Simulation summary

amorphous indium gallium zinc oxide with an atomic ratio of In:Ga:Zn = 2:1:2, O atom (neighbours Ga at 1.90 Å (which has 4 O), Zn at 1.99 Å (4 O), In at 2.23 Å (6 O), In at 2.27 Å (5 O)), defect-free, quenched sample 4, rearranged to a lower form, 1 eV broadening, energy scale calibrated to ZnO's measured peak / r2SCAN with half a core hole (remark: not checked against measurements; a learned potential made the glass) / peak cross-section of the O K-edge absorption (1st of 2 peaks): 0.91 Mb / peak cross-section of the O K-edge absorption (2nd of 2 peaks): 1.42 Mb
amorphous indium gallium zinc oxide with an atomic ratio of In:Ga:Zn = 1:3:2, O atom (neighbours Ga at 1.82 Å (which has 4 O), Zn at 2.03 Å (4 O), In at 2.13 Å (5 O), Zn at 2.37 Å (5 O)), defect-free, quenched sample 4, rearranged to a lower form, 1 eV broadening, energy scale calibrated to ZnO's measured peak / r2SCAN with a full core hole (remark: not checked against measurements; a learned potential made the glass) / peak cross-section of the O K-edge absorption (1st of 3 peaks): 1.14 Mb / peak cross-section of the O K-edge absorption (2nd of 3 peaks): 0.92 Mb / peak cross-section of the O K-edge absorption (3rd of 3 peaks): 0.68 Mb
amorphous InGaZnO4 (a-InGaZnO4), O atom (neighbours Ga at 1.86 Å (which has 5 O), Zn at 1.93 Å (4 O), Zn at 1.98 Å (5 O)), defect-free, quenched sample 6, 1 eV broadening, energy scale calibrated to ZnO's measured peak / r2SCAN with half a core hole (remark: not checked against measurements; a learned potential made the glass) / peak cross-section of the O K-edge absorption (1st of 3 peaks): 1.18 Mb / peak cross-section of the O K-edge absorption (2nd of 3 peaks): 1.11 Mb / peak cross-section of the O K-edge absorption (3rd of 3 peaks): 0.46 Mb
amorphous indium gallium zinc oxide with an atomic ratio of In:Ga:Zn = 1:1:4, O atom (neighbours Ga at 1.91 Å (which has 4 O), Ga at 1.91 Å (4 O), Zn at 2.08 Å (4 O), In at 2.31 Å (5 O)), defect-free, quenched sample 2, 1 eV broadening, energy scale calibrated to ZnO's measured peak / LAK with a full core hole on r2SCAN geometries (remark: not checked against measurements; a learned potential made the glass) / peak cross-section of the O K-edge absorption (the only peak): 1.35 Mb
amorphous indium gallium zinc oxide with an atomic ratio of In:Ga:Zn = 3:1:1, mean spectrum of 32 random O atoms, defect-free, 1 eV broadening, energy scale calibrated to ZnO's measured peak / r2SCAN with half a core hole (remark: not checked against measurements; a learned potential made the glass) / peak cross-section of the O K-edge absorption (1st of 2 peaks): 0.91 Mb / peak cross-section of the O K-edge absorption (2nd of 2 peaks): 0.91 Mb
amorphous indium gallium zinc oxide with an atomic ratio of In:Ga:Zn = 3:1:2, O atom (neighbours Zn at 1.96 Å (which has 4 O), Zn at 1.97 Å (4 O), Zn at 1.98 Å (4 O), Zn at 2.01 Å (4 O)), defect-free, quenched sample 3, rearranged to a lower form, 1 eV broadening, energy scale calibrated to ZnO's measured peak / r2SCAN with half a core hole (remark: not checked against measurements; a learned potential made the glass) / peak cross-section of the O K-edge absorption (1st of 2 peaks): 1.49 Mb / peak cross-section of the O K-edge absorption (2nd of 2 peaks): 0.75 Mb
amorphous ternary oxide containing indium and gallium in a mole ratio of 3 to 1, O atom (neighbours In at 2.08 Å (which has 5 O), In at 2.08 Å (5 O), In at 2.13 Å (6 O)), defect-free, quenched sample 2, 1 eV broadening, energy scale calibrated to ZnO's measured peak / r2SCAN with a full core hole (remark: not checked against measurements; a learned potential made the glass) / peak cross-section of the O K-edge absorption (1st of 3 peaks): 1.09 Mb / peak cross-section of the O K-edge absorption (2nd of 3 peaks): 0.64 Mb / peak cross-section of the O K-edge absorption (3rd of 3 peaks): 0.49 Mb
amorphous Ga2O3 (a-Ga2O3), O atom (neighbours Ga at 1.94 Å (which has 5 O), Ga at 2.01 Å (5 O), Ga at 2.04 Å (6 O), Ga at 2.04 Å (5 O)), defect-free, quenched sample 4, 1 eV broadening, energy scale calibrated to ZnO's measured peak / r2SCAN with half a core hole (remark: not checked against measurements; a learned potential made the glass) / peak cross-section of the O K-edge absorption (1st of 2 peaks): 1.24 Mb / peak cross-section of the O K-edge absorption (2nd of 2 peaks): 1.71 Mb
amorphous ternary oxide containing indium and zinc in a mole ratio of 1 to 1, O atom (neighbours Zn at 1.94 Å (which has 4 O), Zn at 2.06 Å (4 O), Zn at 2.16 Å (5 O), Zn at 2.19 Å (5 O), In at 2.36 Å (6 O)), defect-free, quenched sample 3, 1 eV broadening, energy scale calibrated to ZnO's measured peak / r2SCAN with half a core hole (remark: not checked against measurements; a learned potential made the glass) / peak cross-section of the O K-edge absorption (1st of 3 peaks): 1.12 Mb / peak cross-section of the O K-edge absorption (2nd of 3 peaks): 0.90 Mb / peak cross-section of the O K-edge absorption (3rd of 3 peaks): 0.48 Mb
amorphous indium gallium zinc oxide with an atomic ratio of In:Ga:Zn = 1:3:6, O atom (neighbours Ga at 1.87 Å (which has 4 O), Zn at 1.94 Å (4 O), In at 2.12 Å (5 O)), defect-free, quenched sample 1, 1 eV broadening, energy scale calibrated to ZnO's measured peak / LAK with a full core hole on r2SCAN geometries (remark: not checked against measurements; a learned potential made the glass) / peak cross-section of the O K-edge absorption (1st of 3 peaks): 0.92 Mb / peak cross-section of the O K-edge absorption (2nd of 3 peaks): 0.61 Mb / peak cross-section of the O K-edge absorption (3rd of 3 peaks): 0.53 Mb
amorphous indium gallium zinc oxide with an atomic ratio of In:Ga:Zn = 5:1:3, O atom (neighbours Zn at 1.99 Å (which has 4 O), In at 2.13 Å (6 O), In at 2.21 Å (5 O), In at 2.31 Å (6 O)), defect-free, quenched sample 2, 1 eV broadening, energy scale calibrated to ZnO's measured peak / LAK with a full core hole on r2SCAN geometries (remark: not checked against measurements; a learned potential made the glass) / peak cross-section of the O K-edge absorption (1st of 2 peaks): 1.02 Mb / peak cross-section of the O K-edge absorption (2nd of 2 peaks): 0.81 Mb
amorphous indium gallium zinc oxide with an atomic ratio of In:Ga:Zn = 5:1:6, O atom (neighbours In at 2.15 Å (which has 6 O), In at 2.17 Å (5 O), In at 2.22 Å (6 O), Zn at 2.34 Å (5 O)), defect-free, quenched sample 1, 1 eV broadening, energy scale calibrated to ZnO's measured peak / r2SCAN with half a core hole (remark: not checked against measurements; a learned potential made the glass) / peak cross-section of the O K-edge absorption (1st of 3 peaks): 1.05 Mb / peak cross-section of the O K-edge absorption (2nd of 3 peaks): 0.77 Mb / peak cross-section of the O K-edge absorption (3rd of 3 peaks): 0.78 Mb
amorphous ternary oxide containing indium and zinc in a mole ratio of 1 to 3, mean spectrum of 8 random O atoms, defect-free, quenched sample 1, 1 eV broadening, energy scale calibrated to ZnO's measured peak / LAK with a full core hole on r2SCAN geometries (remark: not checked against measurements; a learned potential made the glass) / peak cross-section of the O K-edge absorption (the only peak): 0.89 Mb
amorphous indium gallium zinc oxide with an atomic ratio of In:Ga:Zn = 2:1:1, O atom (neighbours In at 2.08 Å (which has 6 O), In at 2.15 Å (4 O), In at 2.15 Å (5 O), In at 2.57 Å (5 O); 3.49 Å from the defect) at an O vacancy (charge 0; the missing O was bonded to 4 In; nearest metals In at 1.9 Å, In at 2.2 Å, In at 2.6 Å, In at 2.7 Å and Zn at 3.2 Å), 1 eV broadening, energy scale calibrated to ZnO's measured peak / LAK with a full core hole on r2SCAN geometries (remark: not checked against measurements; a learned potential made the glass) / peak cross-section of the O K-edge absorption (1st of 3 peaks): 1.03 Mb / peak cross-section of the O K-edge absorption (2nd of 3 peaks): 0.53 Mb / peak cross-section of the O K-edge absorption (3rd of 3 peaks): 0.46 Mb
amorphous indium gallium zinc oxide with an atomic ratio of In:Ga:Zn = 2:2:1, O atom (neighbours Zn at 1.89 Å (which has 4 O), In at 2.05 Å (6 O), In at 2.12 Å (6 O)), defect-free, quenched sample 3, 1 eV broadening, energy scale calibrated to ZnO's measured peak / r2SCAN with a full core hole (remark: not checked against measurements; a learned potential made the glass) / peak cross-section of the O K-edge absorption (1st of 3 peaks): 1.06 Mb / peak cross-section of the O K-edge absorption (2nd of 3 peaks): 0.72 Mb / peak cross-section of the O K-edge absorption (3rd of 3 peaks): 0.52 Mb
amorphous indium gallium zinc oxide with an atomic ratio of In:Ga:Zn = 1:1:2, O atom (neighbours Ga at 1.87 Å (which has 4 O), Zn at 1.96 Å (4 O), Zn at 1.99 Å (4 O), Zn at 2.12 Å (4 O); 3.94 Å from the defect) at an O vacancy (charge +2; the missing O was bonded to 2 In and 2 Zn; nearest metals In at 2.0 Å, Zn at 2.4 Å, In at 2.5 Å, Zn at 3.2 Å and Zn at 3.3 Å), 1 eV broadening, energy scale calibrated to ZnO's measured peak / r2SCAN with a full core hole (remark: not checked against measurements; a learned potential made the glass; includes a lasting rearrangement of the glass) / peak cross-section of the O K-edge absorption (1st of 3 peaks): 1.10 Mb / peak cross-section of the O K-edge absorption (2nd of 3 peaks): 1.10 Mb / peak cross-section of the O K-edge absorption (3rd of 3 peaks): 0.36 Mb
amorphous In2O3, O atom (of a hydroxyl; neighbours In at 2.18 Å (which has 6 O), In at 2.23 Å (5 O), In at 2.36 Å (6 O); H at 0.984 Å; 0.98 Å from the defect) at interstitial H (charge +1; as a hydroxyl; nearest metals In at 2.5 Å, In at 2.6 Å, In at 2.9 Å, In at 3.1 Å and In at 3.3 Å), 1 eV broadening, energy scale calibrated to ZnO's measured peak / r2SCAN with a full core hole (remark: not checked against measurements; a learned potential made the glass; the structure isn't a minimum in HSE06) / peak cross-section of the O K-edge absorption (1st of 2 peaks): 1.18 Mb / peak cross-section of the O K-edge absorption (2nd of 2 peaks): 1.20 Mb
amorphous In-Ga-Zn oxide (In:Ga:Zn = 4:1:1), O atom (neighbours Ga at 1.90 Å (which has 5 O), In at 2.12 Å (5 O), In at 2.17 Å (5 O), In at 2.35 Å (5 O); 3.16 Å from the defect) at an O vacancy (charge +2; the missing O was bonded to 2 In and 2 Zn; nearest metals In at 2.0 Å, Zn at 2.4 Å, In at 2.7 Å, Zn at 2.8 Å and In at 3.4 Å), 1 eV broadening, energy scale calibrated to ZnO's measured peak / r2SCAN with a full core hole (remark: not checked against measurements; a learned potential made the glass; includes a lasting rearrangement of the glass) / peak cross-section of the O K-edge absorption (1st of 3 peaks): 0.93 Mb / peak cross-section of the O K-edge absorption (2nd of 3 peaks): 0.68 Mb / peak cross-section of the O K-edge absorption (3rd of 3 peaks): 0.67 Mb
amorphous indium gallium zinc oxide with an atomic ratio of In:Ga:Zn = 4:2:3, O atom (neighbours Zn at 1.93 Å (which has 4 O), Zn at 2.06 Å (4 O), Zn at 2.07 Å (4 O), In at 2.18 Å (5 O); 2.58 Å from the defect) at an O vacancy (charge +2; the missing O was bonded to 2 In and 2 Zn; nearest metals In at 2.2 Å, Zn at 2.3 Å, Zn at 2.4 Å, In at 2.5 Å and In at 3.4 Å), 1 eV broadening, energy scale calibrated to ZnO's measured peak / r2SCAN with a full core hole (remark: not checked against measurements; a learned potential made the glass) / peak cross-section of the O K-edge absorption (1st of 2 peaks): 1.01 Mb / peak cross-section of the O K-edge absorption (2nd of 2 peaks): 0.76 Mb